amorphous oxide of In and Zn in the atomic ratio 1:3, O atom (neighbours Zn at 1.94 Å (which has 4 O), Zn at 2.05 Å (5 O), In at 2.09 Å (5 O), In at 2.24 Å (5 O); 2.53 Å from the defect) at interstitial H (charge -1; as H on metal; nearest metals Zn at 1.6 Å, Zn at 1.8 Å, In at 2.2 Å, Zn at 2.6 Å and Zn at 3.4 Å) | r2SCAN meta-GGA (remark: not checked against measurements; a learned potential made the glass; usually not the lowest form at this charge; includes a lasting rearrangement of the glass; without the cell's charged background, about 0.2 eV higher per unit of positive charge; with the core hole its sign may differ) | O 1s XPS binding energy shift (initial-state approximation) referenced to the mean of all O sites in the defect-free film: 0.09 eV | initial-state oxygen 1s core-electron binding energy minus that of the same atom without the defect: -0.30 eV
zinc-blende gallium monoarsenide in #216, N$_\text{As}$, with 1 × 10²⁰ cm⁻³ of charge-neutral defects | PBEsol (partly with r2SCAN force constants) + T-matrix and Boltzmann transport (remark: the same calculation in r2SCAN missed its lab check) | mean phonon-defect scattering rate τ⁻¹ at 0.5 THz from the force-constant perturbation V$_{K}$ alone: 0.0020 ns⁻¹ | mean phonon-defect scattering rate τ⁻¹ at 1 THz from the force-constant perturbation V$_{K}$ alone: 0.11 ns⁻¹ | mean phonon-defect scattering rate τ⁻¹ at 1.5 THz from the force-constant perturbation V$_{K}$ alone: 2.0 ns⁻¹ | mean phonon-defect scattering rate τ⁻¹ at 2 THz from the force-constant perturbation V$_{K}$ alone: 18 ns⁻¹ | mean phonon-defect scattering rate τ⁻¹ at 3 THz from the force-constant perturbation V$_{K}$ alone: 69 ns⁻¹ | mean phonon-defect scattering rate τ⁻¹ at 4 THz from the force-constant perturbation V$_{K}$ alone: 4.1 ns⁻¹
tetragonal Ru$_{2}$Al$_{3}$ in #139, interstitial chlorine (Cl$_\text{i}$) diffusion | r2SCAN meta-GGA (remark: not checked against measurements; reaching this path from the most stable site may cost more) | classical (001) in-plane migration barrier (no ZPE): 1.76 eV | energy barrier to diffusion parallel to the (001) plane including zero-point vibrational energy: 1.75 eV
amorphous HfO$_{2}$ with 6.7 OH per 100 Å² of surface, tetrakis(dimethylamido)hafnium adsorbed on a full inhibitor layer of chlorotrimethylsilane (bound by SiMe3Cl + H* → SiC3H9* + HCl; 2.5 per nm²), in-plane cell area 1.19 nm², pressure of the gas 10 Pa | transition-state theory on HSE06-D3(BJ)//r2SCAN+rVV10 (remark: not checked against measurements; one patch of a glass that a learned potential made; with estimated vibrations) | log10(equilibrium coverage) of the molecularly adsorbed species at 250 °C, as a fraction of sites and with reactions neglected: -6.2